compound, space group, system, theory, remark, result
alpha-TiNBr, Pmmn, Br on N's site, r2SCAN+rVV10 with HSE06 band edges, further charges may be stable, transition level above valence band (+1/0) 1.59 eV
Na₂TlMnF₈, C2/m, -, r2SCAN with spin–orbit coupling, -, "orbital moments (spins along [1 0 −0.70], Mn) -0.023 μB; orbital moments (spins along [0.64 0 1], Mn) -0.012 μB"
α-V2O5, Pmmn, "O vacancy, site 4e at 0.25 0.1 0.49", DD-RSH-CAM, further charges may be stable, transition level above valence band (+2/+1) 1.92 eV
HgAsP, C2, -, r2SCAN+rVV10, -, vibrational free energy (50 K) 26 meV/atom; vibrational free energy (100 K) 19 meV/atom; vibrational free energy (200 K) -9 meV/atom; vibrational free energy (298 K) -48 meV/atom; vibrational free energy (600 K) -209 meV/atom; vibrational free energy (1000 K) -482 meV/atom